MoTi$_{2}$VSi$_{8}$ (#123) by PBE => calculated energy band gap 0.00 eV
Mn$_{2}$OS (#166), AFM, alternating (10$\bar{1}$1) planes by LDA (VWN) => maximum spin magnetic moment on a single atom 3.847 μB
ordered CdS$_{0.5}$Se$_{0.5}$ (#160) by PBEsol => length of lattice vector a 4.213 Å, cell parameter along the c axis 20.67 Å, density 5.266 g/cm^3, mean nearest-neighbor separation 2.553 Å
W2Mo2Se7Te (P3m1), -4.5% biaxial strain in the (0001) plane by PET-MAD-S 1.6+D3(BJ) (machine-learned potential) => energy relative to the unstrained structure 58.16 meV per atom, ⟨σ$_{∥}$⟩ (tension positive) -10.45 GPa